PBEsol on HSE06 geometries run on AlN, Cr_Al center, charge -2, spin 5/2, about C3v symmetry, nucleus: Cr with 4 N at 2.13 to 2.15 Å, part of the defect and with the most spin (remark: transition-metal guests' couplings missed their lab check; the orbital term is left out, and may be large) finished: A_iso(⁵³Cr) = 16.9 MHz, anisotropic hyperfine constant b of ⁵³Cr (A∥ = a + 2b) = 0.04 MHz
PBEsol on HSE06 geometries run on alpha-Al2O3 (space group R-3c), Cr_Al center, charge +1, spin 1, about C1 symmetry, nucleus: Cr with 6 O at 1.84 to 1.96 Å, part of the defect and with the most spin (remark: transition-metal guests' couplings missed their lab check; the orbital term is left out, and may be large) finished: A_iso(⁵³Cr) = 27.3 MHz, anisotropic hyperfine constant b of ⁵³Cr (A∥ = a + 2b) = 9.74 MHz